Simulation summary

We ran LAK on O vacancy (V_O) in an MIM stack of amorphous Al$_2$O$_3$ with TaN(001) electrodes, 4.8 more O atoms/nm² (2.0 Å from the terminating plane of the electrode at interface 2, local bonding 1 Al + 1 Ta, density per area 8.0×10¹³ cm⁻²) (remark: one site in one model; only metastable here; includes a wider rearrangement of the stack; only its sign was checked against measurements) and found that its Δφ$_{bn}$ (positive if EWF rises) is 0.06 eV.
When tetrakis(dimethylamido)hafnium adsorbed on a full inhibitor layer of butanethiol (bound by BuSH + OH* → C4H9S* + H2O; 3.1 per nm²) on a-Ta$_2$O$_5$ with a surface OH coverage of 4.7 per nm² (slab cell with a surface area of 1.27 nm²) is calculated with transition-state theory on optB88-vdW//r²SCAN+rVV10 (remark: not checked against measurements; one patch of a glass that a learned potential made; the slab has a lower form; with estimated vibrations), the activation energy for molecular desorption from the Arrhenius equation at 250 °C is 1.40 eV, the base-10 logarithm of the rate constant for desorption of the intact molecule in s⁻¹ at 150 °C is 7.1, the base-10 logarithm of the rate constant for desorption of the intact molecule in s⁻¹ at 250 °C is 10.3 and the base-10 logarithm of the rate constant for desorption of the intact molecule in s⁻¹ at 350 °C is 12.4.
We ran DFT-PBEsol on B-Y co-doped wurtzite AlN with 12.5% B and 12.5% Y on the cation sites (cell relaxed to zero stress, single Al$_{36}$B$_6$Y$_6$N$_{48}$ SQS, lowest-energy polarization inversion path found with no imposed uniformity, 48 f.u.) (remark: not checked against measurements) and found that its energy barrier to polarisation reversal, ΔE$_b$ is 52.4 meV per formula unit.
We ran r²SCAN+rVV10 on Ca-Hf co-doped wurtzite AlN with 4.17% Ca and 4.17% Hf on the cation sites (no applied stress, one SQS realization with cell contents Al$_{44}$Ca$_2$Hf$_2$N$_{48}$) (remark: this method missed its lab check) and found that its kt² is 9.2 %.
We ran r²SCAN+rVV10 on polar orthorhombic (Pca21) Hf0.5Zr0.5O2 with Y on 6.25% of the cation sites and compensating vacancies on 1.56% of the O sites ((001) film at +2% biaxial strain, one quasi-random Hf15Zr15Y2O63 cell) (remark: not checked against measurements) and found that its average low-frequency dielectric constant at constant strain is 25.1, its out-of-plane static relative permittivity of the film, strain-clamped is 26.4, its average high-frequency dielectric constant ε$_∞$ is 4.81, its ε$_{11}$^S (static, a = long axis) is 21.1, its strain-clamped static dielectric constant ε$_{bb}$ is 27.8 and its static k value along the polar c axis at fixed strain is 26.4.
We ran DFT-HSE06 on the Hf$_{\mathrm{In}}$–Zn$_{\mathrm{Ga}}$ pair in InGaZnO$_4$ (IGZO) (space group P2/m) (ordered cation sublattice, most stable configuration taken separately for each charge state) (remark: not checked against measurements) and found that its relaxation volume (charge state +1, electron reservoir at the VBM) is 4.1 Å3 and its defect relaxation volume in charge state +1 at E$_F$ = E$_{CBM}$ is 7.8 Å3.
We ran r²SCAN+rVV10 on SiH$_3$(NiPr$_2$) adsorbed on the clean anatase TiO$_2$(101) surface (molecular adsorbate, areal density 0.86 nm⁻²) and found that its shortest bond from adsorbate H to surface Ti is 2.12 Å, its maximum change in Si–H bond length upon adsorption is 0.029 Å and its maximum change in Si–N bond length upon adsorption is -0.012 Å.
When sphalerite-structure GaN:(Mg,Zr) with 16.7 at.% Mg and 16.7 at.% Zr relative to all cations (no applied stress, one SQS realization with cell contents Ga$_{32}$Mg$_8$Zr$_8$N$_{48}$) is calculated with DFT-r2SCAN (remark: not checked against measurements; sensitive to the k-mesh or electronic state), the energy relative to the wurtzite phase is 30.6 meV per formula unit.
When Hf on Ga's site in zinc-blende GaP (space group F-43m) (with the pure elements as reservoirs) is calculated with r²SCAN with HSE06 band edges (remark: not checked against measurements), the defect formation energy at mid-gap is 0.65 eV and the energetically most favorable charge state, Fermi level halfway between VBM and CBM is 1 e.
We ran DFT-r2SCAN on a free-standing 0.57 nm diameter [100] nanowire of WSi$_2$ (tungsten disilicide) (space group I4/mmm) (6 atoms per unit cell, composition W$_2$Si$_4$) (remark: this method missed its lab check on elements' work functions; partly reconstructed from the ideal cut; counted from a Fermi level inside its gap) and found that its Φ is 4.29 eV.
When an isolated system of one neutral boron atom and one neutral bromine atom (lowest state found, E(AB) − E(A) − E(B)) is calculated with scalar-relativistic MP2 (remark: not checked against measurements), the interaction energy ΔE$_{int}$ at 1.5 Å is -2.317 eV and the interaction energy ΔE$_{int}$ at 1.6 Å is -3.637 eV.
We ran r²SCAN+rVV10 on C2H4 adsorbed on 4H-SiC(0001), with one OH on each top Si atom (coverage 1.02 per nm², intact) (remark: not checked against measurements; an idealized termination) and found that its adsorption energy, defined as E(adsorbate/surface) − E(surface) − E(free adsorbate) is -0.22 eV.
We ran TASK on Re3N (space group P-6m2) (remark: not checked against measurements) and found that its ρ₀λ product along a (constant mean free path approximation) is 10.4 ×10⁻¹⁶ Ω m², its resistivity–mean free path product for transport along c, constant-λ approximation is 6.25 ×10⁻¹⁶ Ω m² and its (ρ₀λ)_avg, average over transport directions, constant mean free path is 8.53 ×10⁻¹⁶ Ω m².
We ran r²SCAN+rVV10//rev-vdW-DF2 on the reaction Mo(CO)2(NO)* → Mo(CO)2* + NO* on Mo(111) (remark: this method puts whole depositions too far uphill) and found that its reaction energy at infinite separation of the adsorbed species is 0.11 eV.
We ran scalar-relativistic ωB97M-V on an isolated system of one neutral beryllium atom and one neutral silver atom (lowest state identified, atoms colliding head-on, vs. initial relative kinetic energy) (remark: not checked against measurements) and found that its minimum internuclear distance at a collision energy of 1 eV is 1.646 Å, its minimum internuclear distance at a collision energy of 3 eV is 1.496 Å, its minimum internuclear distance at a collision energy of 10 eV is 1.258 Å, its minimum internuclear distance at a collision energy of 30 eV is 1.022 Å, its minimum internuclear distance at a collision energy of 100 eV is 0.778 Å and its minimum internuclear distance at a collision energy of 300 eV is 0.558 Å.
We ran r²SCAN+rVV10 on the reaction Si-O + NH3 → Si-NH2 + H-O of one molecule with one Si-O bond in silicon oxycarbide (amorphous, 9 at% C, 0 at% H, model formula Si$_{42}$C$_{10}$O$_{64}$) (one representative site, d(Si–O) = 1.61 Å, ∠Si–O–Si = 122°, attacked Si bound to 4 O, leaving O to 2 Si) (remark: the glass is a bond-switching model) and found that its ΔE$_{ZPE}$ (free gas + empty glass → pre-reactive complex) is 0.18 eV and its ΔZPE‡ relative to the separated gas molecule and glass host is 0.03 eV.
We ran ωB97M-V//PBE0-D3(BJ) on the gas-phase reaction Rh(allyl)(C2H4)2 → Rh(C2H4)2 + allyl (remark: not checked against measurements; unsure, as CCSD(T) disagrees) and found that its BDE_298 is 250.5 kJ mol⁻¹, its ΔG$_r$ at 298 K and 1 bar is 194 kJ mol⁻¹, its ΔG$_r$ at 500 K and 1 bar is 156 kJ mol⁻¹ and its ΔG$_r$ at 700 K and 1 bar is 118 kJ mol⁻¹.
When the band of the rock of GeH3 bonded to Si (mixed with the motion of the slab's own bonds; 2 modes per cell) at the reacting site after the step GeH4(g) → GeH3* + H* (at the two atoms of one dimer (bare Si and bare Si)) on clean Si0.25Ge0.75(001)-2×1 (2.5 nm² cell) is calculated with rev-vdW-DF2 (remark: the product may have lower forms), the intensity-weighted average harmonic wavenumber is 447 cm^-1.
When the band of the bend of SiH bonded to Ge and two Si (mixed with the bend of SiH bonded to three Si; 2 modes per cell) at the reacting site after the step Cl* + H* → HCl(g) (at two bonded surface atoms (Si-Cl and Ge-H)) on Si(110) surface with all other sites capped by H (A$_{cell}$ = 1.3 nm²) is calculated with DFT-PBEsol (remark: not checked against measurements; the product may have lower forms), the infrared intensity per cell for polarization perpendicular to the surface is 0.2 km/mol.
When Ca-Hf co-doped wurtzite GaN with 4.17% Ca and 4.17% Hf on the cation sites (single-domain, fully relaxed Ga$_{44}$Ca$_2$Hf$_2$N$_{48}$ supercell, one special quasi-random structure) is calculated with DFT-HSE06 (remark: the same calculation in r2SCAN+rVV10 missed its lab check), the piezoelectric charge constant d33 is 4.0 pm/V, the piezoelectric charge constant d31 is -1.8 pm/V, the piezoelectric charge constant d15 is -3.2 pm/V and the d33,f piezo coefficient of a clamped thin film (c-axis direction) is 2.85 pm/V.
When a surface Ti atom (bonded to H and 8 Si, and to Si of the adsorbate; level with the adsorbate-free surface's top heavy atom) beside intact adsorbed trisilylamine on TiSi$_2$(001) (Strukturbericht C54, clean surface) (adsorption density 0.64 nm⁻²) is calculated with r²SCAN on r²SCAN+rVV10 geometries (remark: the thin slab distorts; the surface is metastable, as it has a lower form; at best metastable, as a reacted form is lower; a bond of the surface opens), the net Bader charge of the titanium atom in the ground state is 1.29 e and the q$_{Bader}$(Ti) with the core hole (hole charge included) is 0.88 e.
We ran transition-state theory on ωB97M(2)//PBE0-D3(BJ) on the gas-phase reaction Si(iPr)4 → SiH(iPr)3 + propene (remark: not checked against measurements) and found that its log10[k∞(200 °C)/s⁻¹] is -27.2, its log10[k∞(300 °C)/s⁻¹] is -20.1 and its log10[k∞(400 °C)/s⁻¹] is -15.0.
We ran optB88-vdW//rev-vdW-DF2 on CH$_3$CH$_2$CH$_2$CH$_3$* → CH$_3$CH$_2$CH$_2$CH$_2$* + H* on Al/Sc-terminated Al$_3$Sc(111) (remark: not checked against measurements) and found that its reaction energy at infinite separation of the adsorbed species is 0.10 eV.
When the reaction CoO(Cp)* → Co(Cp)* + O* on Co(0001) is calculated with r²SCAN+rVV10//rev-vdW-DF2 (remark: this method puts whole depositions too far uphill), the reaction energy at infinite separation of the adsorbed species is 0.08 eV.
When Rh (rhodium) (space group Fm-3m) (after r2SCAN structural relaxation) is calculated with LAK + Boltzmann transport with a constant mean free path (remark: the same calculation in r2SCAN missed its lab check), the low-field Hall coefficient R$_0$ at T = 295 K is 0.015 ×10⁻¹⁰ m³/C.
We ran DFT-r2SCAN on a Ga atom (bonded to 5 O; 3.77 Å from the defect) at interstitial H (charge -1; as H on metal; nearest metals Zn at 1.6 Å, Zn at 1.7 Å, Zn at 2.9 Å, Ga at 3.0 Å and Zn at 3.2 Å) in Ga-Zn-O in the amorphous phase (Ga:Zn at. ratio 1:2) (remark: not checked against measurements; a learned potential made the glass; usually not the lowest form at this charge; without the cell's charged background, about 0.2 eV higher per unit of positive charge; with the core hole its sign may differ) and found that its Ga 1s XPS binding energy shift (initial-state approximation) referenced to the mean of all Ga sites in the defect-free film is 0.13 eV and its change in the atom's initial-state Ga 1s binding energy on introducing the defect is 0.02 eV.
We ran PBE0-D3(BJ) on the gas-phase reaction Mn(MeCp)(CO)3 → Mn(CO)3 + MeCp and found that its shortest Mn-C bond length to the leaving ligand in the reactant is 2.124 Å, its upper end of the range of Mn–C distances to the leaving ligand in the optimized reactant structure is 2.151 Å, its total WMBO to the leaving ligand is 1.24, its net Bader charge on the leaving group in the reactant is -0.23 e and its electronic dissociation energy to unrelaxed fragments is 581 kJ mol⁻¹.
We ran rev-vdW-DF2 on the band of the bend of CH bonded to three C (the lower in wavenumber of 2 such; 8 modes per cell) on diamond(100)-(2×1), with one H on each dimer atom (A$_{cell}$ = 1.0 nm²) (remark: less sure, as it couples to atoms that were held) and found that its intensity-weighted average harmonic wavenumber is 1118 cm^-1.
We ran HSE06 ΔSCF on a Hf atom (bonded to 1 H at 1.96 Å and 6 O at 2.00 to 2.42 Å; bonded to the added H; 0.4 Å into the amorphous HfO2 from the interface) at interstitial H (charge -1; 0.9 Å into the amorphous SiO2 from the interface) in a stack of bilayer of a-HfO$_2$ on top of a-SiO$_2$ (remark: atoms' shifts narrowly missed their lab check; one small model of the interface; the frozen core made Hf's shifts 21% too large in test molecules; not converged with the cell's size) and found that its ΔE$_B$(Hf 4f) referenced to the average line position inside the a-HfO$_2$ layer without the defect is -0.68 eV.
We ran PBEsol + dilute-defect thermodynamics on Re$_2$Al (space group I4/mmm) (0.2 at.% Al-rich) (remark: the same calculation in r2SCAN missed its lab check on diffusion in compounds) and found that its E$_a$ = E$_f$ + E$_m$ for diffusion along [001] mediated by Re antisite-vacancy pairs at 300 °C, effective value is 11.12 eV.
When gaseous Ta(NtBu)(NEtMe)⁻ (anion of: (tert-butylimido)(ethylmethylamido)tantalum) is calculated with ωB97M-V//ωB97X-D3(BJ), the multiplicity of the most stable spin state is 2.
When vacancy-compensated Y-doped Pca2₁ ZrO$_2$ (Y on 12.5% of cation sites, vacancies on 3.12% of O sites) with the dopants filling adjacent cation planes normal to b in turn (tetragonal-phase-mediated homogeneous ferroelectric switching, Zr$_{28}$Y$_4$O$_{62}$ supercell, zero external stress) is calculated with DFT (LDA) (remark: the polar phase is strongly distorted; includes an atom's hop to another site), the ½ΔP on switching, c-axis component is 31.4 μC/cm2.